Simulation summary

a learned potential gives amorphous Ge39Se42.1S18.9 a density of 3.980 g/cm³, a number density of 35.45 atoms/nm³ and a mean coordination of 2.764.

r2SCAN+rVV10 predicts that amorphous 85.1ZnO·14.9In2O3 (remark: a learned potential made the glass) has a density of 6.003 g/cm³, a Young's modulus of 93.8 GPa, a mean coordination of the cations of 4.48, a mean bond length of 2.038 Å and a formation energy of -1.59 eV/atom.

r2SCAN+rVV10 predicts that amorphous Ti67Si21Hf12 oxide (remark: a learned potential made the glass) has a density of 4.201 g/cm³, a Young's modulus of 112 GPa, a mean coordination of the cations of 5.33, a mean bond length of 1.910 Å and a formation energy of -3.26 eV/atom.

r2SCAN+rVV10 gives amorphous Hf87Ta13 oxide (remark: a learned potential made the glass) a density of 9.252 g/cm³, a Young's modulus of 134 GPa, a mean coordination of the cations of 6.42, a mean bond length of 2.097 Å and a formation energy of -3.62 eV/atom.

r2SCAN+rVV10 gives amorphous 50La2O3·50Sc2O3 (remark: a learned potential made the glass) a density of 5.336 g/cm³, a Young's modulus of 104 GPa, a mean coordination of the cations of 6.20, a mean bond length of 2.302 Å and a formation energy of -3.75 eV/atom.

r2SCAN+rVV10 gives amorphous 67.4SnO2·12.8Ga2O3·16.3HfO2·3.5In2O3 (remark: a learned potential made the glass) a density of 6.804 g/cm³, a Young's modulus of 136 GPa, a mean coordination of the cations of 5.72, a mean bond length of 2.051 Å and a formation energy of -2.09 eV/atom.

r2SCAN+rVV10 gives amorphous 68.4HfO2·26.3Al2O3·5.3Ta2O5 (remark: a learned potential made the glass) a density of 7.394 g/cm³, a Young's modulus of 151 GPa, a mean coordination of the cations of 5.70, a mean bond length of 2.004 Å and a formation energy of -3.47 eV/atom.

r2SCAN+rVV10 gives amorphous Al62Ca38 oxide (remark: a learned potential made the glass) a density of 2.948 g/cm³, a Young's modulus of 97.1 GPa, a mean coordination of the cations of 4.88, a mean bond length of 2.066 Å and a formation energy of -3.28 eV/atom.

r2SCAN+rVV10 predicts that amorphous Ti52Al48 oxide (remark: a learned potential made the glass) has a density of 3.664 g/cm³, a Young's modulus of 138 GPa, a mean coordination of the cations of 5.20, a mean bond length of 1.890 Å and a formation energy of -3.26 eV/atom.

r2SCAN gives amorphous Co77Ta17Ge6 (remark: a learned potential made the glass) a density of 10.96 g/cm³, a mean coordination of 12.5, a mean bond length of 2.590 Å and a formation energy of 0.0417 eV/atom.

r2SCAN+rVV10 predicts that amorphous 51.7Ta2O5·33.3HfO2·15Y2O3 (remark: a learned potential made the glass) has a density of 7.763 g/cm³, a Young's modulus of 105 GPa, a mean coordination of the cations of 6.07, a mean bond length of 2.069 Å and a formation energy of -3.30 eV/atom.

r2SCAN predicts that amorphous W73Pd14Ta13 (remark: a learned potential made the glass) has a density of 17.33 g/cm³, a mean coordination of 12.6, a mean bond length of 2.876 Å and a formation energy of 0.333 eV/atom.

r2SCAN+rVV10 gives amorphous Si60Mg32Al8 oxide (remark: a learned potential made the glass) a density of 2.606 g/cm³, a Young's modulus of 83.0 GPa, a mean coordination of the cations of 4.25, a mean bond length of 1.786 Å and a formation energy of -2.99 eV/atom.

r2SCAN+rVV10 predicts that a-As36Te40Se24 (remark: a learned potential made the glass) has a density of 5.056 g/cm³, a Young's modulus of 15.5 GPa, a mean coordination of 2.41, a mean bond length of 2.578 Å and a formation energy of 0.0618 eV/atom.

r2SCAN+rVV10 predicts that melt-quenched amorphous Si0.61Al0.34Ca0.05O1.06N0.48 (remark: a learned potential made the glass) has a density of 2.839 g/cm³, a Young's modulus of 135 GPa, a mean coordination of the cations of 4.25, a mean bond length of 1.790 Å and a formation energy of -2.40 eV/atom.

r2SCAN+rVV10 predicts that a-Ge19Si22As7Se52 (remark: a learned potential made the glass) has a density of 3.881 g/cm³, a Young's modulus of 21.5 GPa, a mean coordination of 2.88, a mean bond length of 2.383 Å and a formation energy of -0.233 eV/atom.

a learned potential predicts that amorphous Si92Ti8 oxide has a density of 2.200 g/cm³, a number density of 64.47 atoms/nm³ and a mean coordination of the cations of 4.015.

a learned potential gives a-Ge26Si7Sb5Se12.4S49.6 a density of 3.097 g/cm³, a number density of 35.44 atoms/nm³ and a mean coordination of 2.70.

r2SCAN+rVV10 gives amorphous 78.6Al2O3·21.4HfO2 (remark: a learned potential made the glass) a density of 4.166 g/cm³, a Young's modulus of 163 GPa, a mean coordination of the cations of 4.81, a mean bond length of 1.856 Å and a formation energy of -3.29 eV/atom.

r2SCAN+rVV10 gives a-Si50S50 (remark: a learned potential made the glass) a density of 1.972 g/cm³, a Young's modulus of 31.6 GPa, a mean coordination of 3.01, a mean bond length of 2.218 Å and a formation energy of -0.383 eV/atom.

r2SCAN+rVV10 predicts that amorphous 41.4ZrO2·40.2HfO2·18.3Y2O3 (remark: a learned potential made the glass) has a density of 6.782 g/cm³, a Young's modulus of 140 GPa, a mean coordination of the cations of 6.51, a mean bond length of 2.184 Å and a formation energy of -3.77 eV/atom.

r2SCAN+rVV10 gives a-Ge12Sb18Te70 (remark: a learned potential made the glass) a density of 5.753 g/cm³, a Young's modulus of 22.1 GPa, a mean coordination of 2.62, a mean bond length of 2.824 Å and a formation energy of 0.0351 eV/atom.

r2SCAN+rVV10 predicts that a-Ge25Te40Se21S14 (remark: a learned potential made the glass) has a density of 4.642 g/cm³, a Young's modulus of 18.1 GPa, a mean coordination of 2.55, a mean bond length of 2.505 Å and a formation energy of -0.0805 eV/atom.

r2SCAN+rVV10 predicts that a-Sb17Te83 (remark: a learned potential made the glass) has a density of 5.822 g/cm³, a Young's modulus of 20.3 GPa, a mean coordination of 2.49, a mean bond length of 2.892 Å and a formation energy of 0.0739 eV/atom.